Compound & Method & Remark & Minimum energy thermochemically required for the reaction at 0 K [eV] \\
\hline
the gas-phase dissociative ionization e⁻ + RuCl2(CO) → RuCl(CO) + Cl⁺ + 2 e⁻ & PBE0-D3(BJ)//ωB97X-D3(BJ) & not checked against measurements; a ground state's spin is unsure & 16.41 \\